{"formula": "reaction Mo(C6H6)2(g) + 2 SiH2I2(g) → MoSi2(s) + 2 C6H6(g) + 4 HI(g)", "xc": "r²SCAN+rVV10//rev-vdW-DF2", "remark": "this method missed its lab check, putting depositions too far uphill", "E_elec(products) − E_elec(reactants) [eV]": -0.51, "reaction Gibbs energy at 200 °C with all gaseous species at partial pressures of 1 bar [eV]": -2.47, "reaction Gibbs energy at 300 °C with all gaseous species at partial pressures of 1 bar [eV]": -2.84, "reaction Gibbs energy at 400 °C with all gaseous species at partial pressures of 1 bar [eV]": -3.22}
{"formula": "the reaction [AlH(CH3)2]3(g) + RuO4(g) → RuAl(s) + 2 Al(CH3)3(g) + 5/4 O2(g) + 3/2 H2O(g)", "xc": "rev-vdW-DF2", "remark": "this method missed its lab check, putting depositions too far uphill", "E_elec(products) − E_elec(reactants) [eV]": -0.35, "reaction Gibbs energy at 200 °C with all gaseous species at partial pressures of 1 bar [eV]": -2.25, "reaction Gibbs energy at 300 °C with all gaseous species at partial pressures of 1 bar [eV]": -2.67, "reaction Gibbs energy at 400 °C with all gaseous species at partial pressures of 1 bar [eV]": -3.08}
{"formula": "reaction 5/2 [AlCl3]2(g) + TiF4(g) + 13/2 H2(g) → Al3Ti(s) + 2 AlClF2(g) + 13 HCl(g)", "xc": "optB88-vdW//rev-vdW-DF2", "remark": "this method missed its lab check, putting depositions too far uphill", "E_elec(products) − E_elec(reactants) [eV]": 16.41, "reaction Gibbs energy at 200 °C with all gaseous species at partial pressures of 1 bar [eV]": 12.68, "reaction Gibbs energy at 300 °C with all gaseous species at partial pressures of 1 bar [eV]": 11.92, "reaction Gibbs energy at 400 °C with all gaseous species at partial pressures of 1 bar [eV]": 11.17}
{"formula": "the reaction Ir(MeCp)(chd)(g) + 3/16 chd(g) → Ir(s) + cyclo[C(CH2)CHCHCHCH](g) + C6H6(g) + 9/8 CH4(g)", "case": "chd: 1,3-cyclohexadiene", "xc": "RPBE//rev-vdW-DF2", "remark": "this method missed its lab check, putting depositions too far uphill", "E_elec(products) − E_elec(reactants) [eV]": -0.95, "reaction Gibbs energy at 200 °C with all gaseous species at partial pressures of 1 bar [eV]": -2.54, "reaction Gibbs energy at 300 °C with all gaseous species at partial pressures of 1 bar [eV]": -2.84, "reaction Gibbs energy at 400 °C with all gaseous species at partial pressures of 1 bar [eV]": -3.14}
{"formula": "reaction Co(acac)3(g) + 2 SiHCl3(g) + 13/2 H2(g) → CoSi2(s) + 2 CH2CO(g) + 5 C2H4(g) + CO(g) + 6 HCl(g) + 3 H2O(g)", "case": "acac: acetylacetonate", "xc": "r²SCAN+rVV10//rev-vdW-DF2", "remark": "this method missed its lab check, putting depositions too far uphill", "E_elec(products) − E_elec(reactants) [eV]": 10.49, "reaction Gibbs energy at 200 °C with all gaseous species at partial pressures of 1 bar [eV]": 4.18, "reaction Gibbs energy at 300 °C with all gaseous species at partial pressures of 1 bar [eV]": 2.86, "reaction Gibbs energy at 400 °C with all gaseous species at partial pressures of 1 bar [eV]": 1.57}
{"formula": "overall reaction Mo(PF3)6(g) + 6 (CH3)2NNH2(g) → Mo(s) + 12 HCN(g) + 6 PH3(g) + 18 HF(g)", "xc": "rev-vdW-DF2", "remark": "this method missed its lab check, putting depositions too far uphill", "E_elec(products) − E_elec(reactants) [eV]": 29.64, "reaction Gibbs energy at 200 °C with all gaseous species at partial pressures of 1 bar [eV]": 4.88, "reaction Gibbs energy at 300 °C with all gaseous species at partial pressures of 1 bar [eV]": 0.44, "reaction Gibbs energy at 400 °C with all gaseous species at partial pressures of 1 bar [eV]": -4.00}
{"formula": "reaction Ni(dmap)2(g) + 2/3 Si3H8(g) → NiSi2(s) + CH3N(CH3)CH2C(CH3)O(g) + CH3CHCH2(g) + CH3NCH2(g) + 8/3 H2(g) + H2O(g)", "case": "dmap: 1-dimethylamino-2-propoxide", "xc": "optB88-vdW//rev-vdW-DF2", "remark": "this method missed its lab check, putting depositions too far uphill", "E_elec(products) − E_elec(reactants) [eV]": 0.39, "reaction Gibbs energy at 200 °C with all gaseous species at partial pressures of 1 bar [eV]": -3.74, "reaction Gibbs energy at 300 °C with all gaseous species at partial pressures of 1 bar [eV]": -4.51, "reaction Gibbs energy at 400 °C with all gaseous species at partial pressures of 1 bar [eV]": -5.28}
{"formula": "reaction Ru(C6H6)(tmm)(g) + 17/6 chd(g) → Ru(s) + 23/6 C6H6(g) + 2 C2H4(g) + 11/6 H2(g)", "case": "chd: 1,3-cyclohexadiene, tmm: trimethylenemethane", "xc": "r²SCAN+rVV10//rev-vdW-DF2", "remark": "this method missed its lab check, putting depositions too far uphill", "E_elec(products) − E_elec(reactants) [eV]": -1.49, "reaction Gibbs energy at 200 °C with all gaseous species at partial pressures of 1 bar [eV]": -4.42, "reaction Gibbs energy at 300 °C with all gaseous species at partial pressures of 1 bar [eV]": -4.93, "reaction Gibbs energy at 400 °C with all gaseous species at partial pressures of 1 bar [eV]": -5.45}
{"formula": "the reaction 13/5 Al(CH3CH(CH2)CH3)3(g) + Ni(CH2CHCH2)Cp(g) → NiAl(s) + 8/5 AlCp(g) + 39/5 CH3C(CH2)CH3(g) + 49/10 H2(g)", "xc": "r²SCAN+rVV10//rev-vdW-DF2", "remark": "this method missed its lab check, putting depositions too far uphill", "E_elec(products) − E_elec(reactants) [eV]": 6.22, "reaction Gibbs energy at 200 °C with all gaseous species at partial pressures of 1 bar [eV]": -2.47, "reaction Gibbs energy at 300 °C with all gaseous species at partial pressures of 1 bar [eV]": -4.00, "reaction Gibbs energy at 400 °C with all gaseous species at partial pressures of 1 bar [eV]": -5.53}
{"formula": "reaction Ti(CH3CH(CH3)O)4(g) + Si2H6(g) → TiSi2(s) + 4 CH3C(CH3)O(g) + 5 H2(g)", "xc": "rev-vdW-DF2", "remark": "this method missed its lab check, putting depositions too far uphill", "E_elec(products) − E_elec(reactants) [eV]": 5.04, "reaction Gibbs energy at 200 °C with all gaseous species at partial pressures of 1 bar [eV]": -0.41, "reaction Gibbs energy at 300 °C with all gaseous species at partial pressures of 1 bar [eV]": -1.37, "reaction Gibbs energy at 400 °C with all gaseous species at partial pressures of 1 bar [eV]": -2.34}
{"formula": "reaction 2 Ru(acac)3(g) + 12 SiH2Cl2(g) → Ru2Si3(s) + 9 SiCl2(g) + 9 C2H2(g) + 12 CO(g) + 21 H2(g) + 6 HCl(g)", "case": "acac: acetylacetonate", "xc": "RPBE//rev-vdW-DF2", "remark": "this method missed its lab check, putting depositions too far uphill", "E_elec(products) − E_elec(reactants) [eV]": 46.87, "reaction Gibbs energy at 200 °C with all gaseous species at partial pressures of 1 bar [eV]": 12.33, "reaction Gibbs energy at 300 °C with all gaseous species at partial pressures of 1 bar [eV]": 6.20, "reaction Gibbs energy at 400 °C with all gaseous species at partial pressures of 1 bar [eV]": 0.05}
{"formula": "reaction Ni(Me-amd)2(g) + 3 SiH2I2(g) → NiSi(s) + 2 CH3NC(CH3)NCH2(g) + 2 SiHI3(g) + 3 H2(g)", "case": "Me-amd: N,N'-dimethylacetamidinate", "xc": "r²SCAN+rVV10//rev-vdW-DF2", "remark": "this method missed its lab check, putting depositions too far uphill", "E_elec(products) − E_elec(reactants) [eV]": 1.00, "reaction Gibbs energy at 200 °C with all gaseous species at partial pressures of 1 bar [eV]": -1.11, "reaction Gibbs energy at 300 °C with all gaseous species at partial pressures of 1 bar [eV]": -1.47, "reaction Gibbs energy at 400 °C with all gaseous species at partial pressures of 1 bar [eV]": -1.84}
{"formula": "reaction TaCl5(g) + 9 SiH2I2(g) → TaSi2(s) + 9/2 SiI4(g) + 5/2 SiCl2(g) + 9 H2(g)", "xc": "RPBE//rev-vdW-DF2", "remark": "this method missed its lab check, putting depositions too far uphill", "E_elec(products) − E_elec(reactants) [eV]": 2.77, "reaction Gibbs energy at 200 °C with all gaseous species at partial pressures of 1 bar [eV]": -0.27, "reaction Gibbs energy at 300 °C with all gaseous species at partial pressures of 1 bar [eV]": -0.82, "reaction Gibbs energy at 400 °C with all gaseous species at partial pressures of 1 bar [eV]": -1.39}
{"formula": "reaction Ru(s) + SiH(CH3)3(g) → RuSi(s) + 1/2 C(s) + 5/2 CH4(g)", "xc": "r²SCAN+rVV10//rev-vdW-DF2", "remark": "not checked against measurements", "E_elec(products) − E_elec(reactants) [eV]": -1.66, "reaction Gibbs energy at 200 °C with all gaseous species at partial pressures of 1 bar [eV]": -2.39, "reaction Gibbs energy at 300 °C with all gaseous species at partial pressures of 1 bar [eV]": -2.54, "reaction Gibbs energy at 400 °C with all gaseous species at partial pressures of 1 bar [eV]": -2.69}
{"formula": "reaction 3 Ir(EtCp)(cod)(g) + 5 SiH4(g) → Ir3Si5(s) + 3 cyclo[C(CHCH3)CHCHCHCH](g) + 3 CHCCCH(g) + 6 C2H2(g) + 41/2 H2(g)", "case": "cod: 1,5-cyclooctadiene", "xc": "r²SCAN+rVV10//rev-vdW-DF2", "remark": "this method missed its lab check, putting depositions too far uphill", "E_elec(products) − E_elec(reactants) [eV]": 28.69, "reaction Gibbs energy at 200 °C with all gaseous species at partial pressures of 1 bar [eV]": 7.92, "reaction Gibbs energy at 300 °C with all gaseous species at partial pressures of 1 bar [eV]": 4.33, "reaction Gibbs energy at 400 °C with all gaseous species at partial pressures of 1 bar [eV]": 0.67}
{"formula": "the reaction Rh(C2H4)2(acac)(g) + 19/2 O3(g) → Rh(s) + 2 C2H4(g) + 3 CO2(g) + 2 CO(g) + 19/2 O2(g) + 7/2 H2O(g)", "case": "acac: acetylacetonate", "xc": "optB88-vdW//rev-vdW-DF2", "remark": "this method missed its lab check, putting depositions too far uphill", "E_elec(products) − E_elec(reactants) [eV]": -29.94, "reaction Gibbs energy at 200 °C with all gaseous species at partial pressures of 1 bar [eV]": -36.83, "reaction Gibbs energy at 300 °C with all gaseous species at partial pressures of 1 bar [eV]": -38.24, "reaction Gibbs energy at 400 °C with all gaseous species at partial pressures of 1 bar [eV]": -39.62}
{"formula": "the reaction 2 Co(CO)4(g) + 1/2 Si2Cl6(g) + 3/2 H2(g) → Co2Si(s) + 8 CO(g) + 3 HCl(g)", "xc": "rev-vdW-DF2", "remark": "this method missed its lab check, putting depositions too far uphill", "E_elec(products) − E_elec(reactants) [eV]": 5.56, "reaction Gibbs energy at 200 °C with all gaseous species at partial pressures of 1 bar [eV]": 0.69, "reaction Gibbs energy at 300 °C with all gaseous species at partial pressures of 1 bar [eV]": -0.24, "reaction Gibbs energy at 400 °C with all gaseous species at partial pressures of 1 bar [eV]": -1.16}
{"formula": "reaction 2 CoH(PF3)4(g) + 9 Al(CH3)3(g) + 7/2 H2(g) → Co2Al9(s) + 8 PF3(g) + 18 CH3(g) + 9 CH4(g)", "xc": "rev-vdW-DF2", "remark": "this method missed its lab check, putting depositions too far uphill", "E_elec(products) − E_elec(reactants) [eV]": 26.69, "reaction Gibbs energy at 200 °C with all gaseous species at partial pressures of 1 bar [eV]": 12.79, "reaction Gibbs energy at 300 °C with all gaseous species at partial pressures of 1 bar [eV]": 10.17, "reaction Gibbs energy at 400 °C with all gaseous species at partial pressures of 1 bar [eV]": 7.62}
{"formula": "reaction Ir(C2H4)2Cp(g) + 1/2 [Al(N(CH3)2)3]2(g) → IrAl(s) + 2/3 CpH(g) + 3 CH3NCH2(g) + 8/3 C2H4(g) + 1/3 CH4(g)", "xc": "RPBE//rev-vdW-DF2", "remark": "this method missed its lab check, putting depositions too far uphill", "E_elec(products) − E_elec(reactants) [eV]": 1.20, "reaction Gibbs energy at 200 °C with all gaseous species at partial pressures of 1 bar [eV]": -3.33, "reaction Gibbs energy at 300 °C with all gaseous species at partial pressures of 1 bar [eV]": -4.17, "reaction Gibbs energy at 400 °C with all gaseous species at partial pressures of 1 bar [eV]": -5.01}
{"formula": "reaction Co(CO)3(NO)(g) + 3 H2O(g) → Co(s) + 3 CO2(g) + 3 H2(g) + NO(g)", "xc": "optB88-vdW//rev-vdW-DF2", "remark": "this method missed its lab check, putting depositions too far uphill", "E_elec(products) − E_elec(reactants) [eV]": 1.48, "reaction Gibbs energy at 200 °C with all gaseous species at partial pressures of 1 bar [eV]": -0.49, "reaction Gibbs energy at 300 °C with all gaseous species at partial pressures of 1 bar [eV]": -0.79, "reaction Gibbs energy at 400 °C with all gaseous species at partial pressures of 1 bar [eV]": -1.09}
{"formula": "PtSi(s) formation via PtF6(g) + 5/2 SiH3N(CH3)2(g) → PtSi(s) + 3/2 SiF4(g) + 5/2 HN(CH3)2(g) + 5/2 H2(g)", "xc": "rev-vdW-DF2", "remark": "this method missed its lab check, putting depositions too far uphill", "E_elec(products) − E_elec(reactants) [eV]": -17.13, "reaction Gibbs energy at 200 °C with all gaseous species at partial pressures of 1 bar [eV]": -18.55, "reaction Gibbs energy at 300 °C with all gaseous species at partial pressures of 1 bar [eV]": -18.86, "reaction Gibbs energy at 400 °C with all gaseous species at partial pressures of 1 bar [eV]": -19.17}
{"formula": "the reaction Ru(CH2CHCHCH2)(PhEt)(g) → Ru(s) + 8 C(s) + 4 CH4(g)", "case": "PhEt: ethylbenzene", "xc": "RPBE//rev-vdW-DF2", "remark": "this method missed its lab check, putting depositions too far uphill", "E_elec(products) − E_elec(reactants) [eV]": -4.37, "reaction Gibbs energy at 200 °C with all gaseous species at partial pressures of 1 bar [eV]": -6.28, "reaction Gibbs energy at 300 °C with all gaseous species at partial pressures of 1 bar [eV]": -6.63, "reaction Gibbs energy at 400 °C with all gaseous species at partial pressures of 1 bar [eV]": -6.97}
{"formula": "the reaction RuF5(g) + 7 [Al(CH3)2Cl]2(g) → RuAl2(s) + 5 Al(CH3)2F(g) + 7 Al(CH3)Cl2(g) + 11 CH3(g)", "xc": "r²SCAN+rVV10//rev-vdW-DF2", "remark": "this method missed its lab check, putting depositions too far uphill", "E_elec(products) − E_elec(reactants) [eV]": 15.60, "reaction Gibbs energy at 200 °C with all gaseous species at partial pressures of 1 bar [eV]": 2.92, "reaction Gibbs energy at 300 °C with all gaseous species at partial pressures of 1 bar [eV]": 0.59, "reaction Gibbs energy at 400 °C with all gaseous species at partial pressures of 1 bar [eV]": -1.72}
{"formula": "reaction 5/2 TiAl(s) + AlI3(g) → 7/4 TiAl2(s) + 3/4 TiI4(g)", "xc": "optB88-vdW//rev-vdW-DF2", "remark": "this method missed its lab check, putting depositions too far uphill", "E_elec(products) − E_elec(reactants) [eV]": -0.83, "reaction Gibbs energy at 200 °C with all gaseous species at partial pressures of 1 bar [eV]": -0.56, "reaction Gibbs energy at 300 °C with all gaseous species at partial pressures of 1 bar [eV]": -0.50, "reaction Gibbs energy at 400 °C with all gaseous species at partial pressures of 1 bar [eV]": -0.45}